Simulation summary

* Al4AsSb3 in R3m: DFT-PBE electron effective mass 0.09 electron masses
* Mo2S3Se in P3m1, trigonal: DFT-PBE electron effective mass 0.68 electron masses
* Ba2TiSnO6 in P4/mmm, tetragonal, under biaxial strain of +1% in the (110) plane: DFT-PBEsol electron effective mass 0.39 electron masses
* paraelectric LiNbO3 in R-3c, rhombohedral, uniaxially strained by +3% along [1-100], zero transverse strain: DFT-PBEsol (remark: doubtful) electron effective mass 0.56 electron masses
* Mg2ZnO3 in I4/mmm, tetragonal, under biaxial strain of -1.6% in the (001) plane: optB88-vdW electron effective mass 0.29 electron masses
* SnSi2O6 in C2, at 4 GPa: AM05 electron effective mass 0.62 electron masses
* Rb2GeSe3 in C2/m, monoclinic: DFT (LDA) electron effective mass 0.86 electron masses
* alpha-LiH2N in I-4: optB88-vdW electron effective mass 0.58 electron masses
* InPb2NbO6 in P4/mmm, tetragonal: DFT-PBE electron effective mass 0.44 electron masses
* SrCaH4 in Pmn2_1, orthorhombic: DFT-PBE electron effective mass 0.89 electron masses
* Al4PAs3 in Amm2, orthorhombic: r2SCAN+rVV10 electron effective mass 0.30 electron masses
* Rb6ClBr5 in C2/m, -0.5% biaxial strain in the (100) plane: DFT-PBEsol electron effective mass 0.31 electron masses
* Ge3Si3N8 in R3: DFT-PBEsol electron effective mass 0.35 electron masses
* SnGeSe2, 2D sheet: DFT-PBE (remark: doubtful: the k-points may have missed a band edge, or a crossing of bands) electron effective mass 1.12 electron masses
* Bi2SbAsSe3Te3, 2D sheet: r2SCAN+SOC electron effective mass 0.18 electron masses
* Ge5SiN8 in F-43m: DFT-r2SCAN electron effective mass 0.36 electron masses
* W3MoTe8 in P-6m2, hexagonal, under biaxial strain of -1.5% in the (0001) plane: rev-vdW-DF2 electron effective mass 0.42 electron masses
* GaCdInO4 in R3m, rhombohedral: DFT-PBEsol electron effective mass 0.15 electron masses
* TiO2 in P3_221, trigonal, under biaxial strain of -1.2% in the (11-20) plane: GFN1-xTB (tight binding) electron effective mass 1.99 electron masses; vs measured: unstrained TiO2 (anatase, I41/amd): electron mass = 1 m_e (smallest effective mass, slightly oxygen-deficient)
* ScPbAsI2 in P-6m2, hexagonal: optB88-vdW electron effective mass 1.03 electron masses
* C5Si in P3m1, trigonal, under biaxial strain of -0.75% in the (0001) plane: DFT-r2SCAN electron effective mass 0.42 electron masses
* Al4P3As in R3m, rhombohedral, +1% uniaxial strain parallel to [11-20]: DFT-PBEsol electron effective mass 0.33 electron masses
* In2Al8P5Sb5 in Cm, monoclinic, +1.5% uniaxial strain parallel to [010]: DFT-PBE electron effective mass 0.14 electron masses
* gamma-Si3N4, under biaxial strain of -0.8% in the (110) plane: BLYP electron effective mass 0.39 electron masses; vs measured: Si3N4 (amorphous): electron mass = 0.5 m_e (film, approximate value)
* In3GaAl2P6 in P3m1: DFT-r2SCAN electron effective mass 0.17 electron masses
* MgSnO2 in P4/nmm: rev-vdW-DF2 electron effective mass 0.48 electron masses
* Ta2O5 in Pmmn: BLYP electron effective mass 0.48 electron masses
* Bi2Sb4Se6Te3, 2D sheet: DFT-PBE electron effective mass 0.10 electron masses
* In4Se3S in P3m1, trigonal: r2SCAN+D4 electron effective mass 0.12 electron masses
* Ge4P2BrCl, 2D sheet, uniaxial strain εyy = +1.5%, y in-plane and ⊥ shortest lattice vector: DFT (LDA) (remark: doubtful) electron effective mass 0.54 electron masses
* rhombohedral BiFeO3 in R3c, at 20 GPa: PBEsol+U electron effective mass 0.83 electron masses
* BeCl2 in Ibam, orthorhombic, same cell size and shape as BeBr2: PBE+D3(BJ) (remark: doubtful) electron effective mass 0.48 electron masses